Calculated properties

- single W adatom on the Mo(110) surface alloy with 25 at.% Sb in the outermost layer: r²SCAN+rVV10 (remark: a lower site may have been missed; the adatom is metastable, as it's lower once it enters or rearranges the surface; the adatom is partly embedded, or the surface buckles under it; the added element's arrangement is assumed) distance to the closest Mo atom at the energetically most favorable site 2.44 Å, vertical distance above the outermost atom of the clean surface, at the minimum-energy site 1.24 Å, Bader charge in the ground-state adsorption site -0.11 e, abs(m_s) of the adatom from Hirshfeld partitioning, lowest-energy adsorption site 0.00 μB